Calculated properties

Calculations on CaC4O4 (calcium squarate) (space group I4_1/amd) (uniaxially strained by +1.6% along [100]) with CHGNet 0.3.0 (machine-learned potential) yield a volume of 13.9 Å³/atom.

Calculations on V10NbW (space group C2/m) (C2/m order) with DFT (r2SCAN) yield a volume of 13.9 Å³/atom.

Calculations on FePd5Sb (space group P4/mmm) (uniaxially strained by -2.25% along [110]) with MACE-MPA-0 (machine-learned potential) yield a volume of 16.6 Å³/atom.

Calculations on LiAgAl2Sn2Se8 (space group Imm2) with hybrid DFT (HSE06) yield a volume of 23.5 Å³/atom.

With hybrid DFT (HSE06), we obtain for BiCrF6 (space group R-3) a volume of 16.5 Å³/atom.

Calculations on Te2O3F2 (space group P-1) (uniaxially strained by +3.6% along [100]) with PET-OMAD-S+D3(BJ) (machine-learned potential) yield a volume of 13.6 Å³/atom.

With hybrid DFT (HSE06), we obtain for BaAuP (space group I-4m2) a volume of 25.7 Å³/atom.

Calculations on ZrPd6Ga (space group Cmmm) (P4/mmm order) with DFT-PBEsol (remark: doubtful: it relaxed to a cell whose proportions differ from the given one's by over 8%) yield a volume of 15.0 Å³/atom.

With hybrid DFT (HSE06), we obtain for CoNi4Cu3 (space group P2/m) ((001) in-plane biaxial strain of -1%) (remark: doubtful) a volume of 11.6 Å³/atom.

With DFT (r2SCAN), we obtain for In2SiSTe2 (space group P3m1) a volume of 26.9 Å³/atom.

Calculations on In2Ga2S5Se (space group C2) with SCAN yield a volume of 20.7 Å³/atom.

With WC, we obtain for CaFe7O12 (space group Im-3) (remark: not the ground state) a volume of 9.0 Å³/atom.